Computed values

monoclinic ordered Hf0.5Ti0.5O2 (Pc) by MACE-MPA-0 (machine-learned potential) => average volume per atom 10.9 Å³ per atom
trigonal InGaAlAs3 (P3m1) by r²SCAN => average volume per atom 24.6 Å³ per atom